Computed values

orthorhombic CeH₅Mn (Cmcm, orthorhombic) by DFT-r2SCAN → mean atomic volume 8.5 A^3/atom
triclinic C₁₃H₁₂Br₂N₂OZn (P1̄, triclinic) by r2SCAN+rVV10 → mean atomic volume 11.4 A^3/atom
monoclinic HgO₈RbRu₂ (C2/m, monoclinic) by DFT-r2SCAN → mean atomic volume 16.3 A^3/atom
PtTeIBr (P21/m) by r2SCAN+rVV10 → mean atomic volume 27.8 A^3/atom